First-principles data

Calculations on BeMg2SSe2 (Imm2) with r2SCAN (remark: doubtful) yield a hole mass (harmonic mean over directions) of 0.589 m_e.

Calculations on ordered Si0.5Ge0.5O2 (P21) (4:4 superlattice) with PBEsol yield a hole mass (harmonic mean over directions) of 3.147 m_e.

Calculations on silver gallium sulfide (P3m1) with PBEsol yield a hole mass (harmonic mean over directions) of 0.530 m_e.

Calculations on Na4SiGeO6 (Cm) (2 + 2 superlattice) with PBEsol (remark: doubtful) yield a hole mass (harmonic mean over directions) of 4.688 m_e.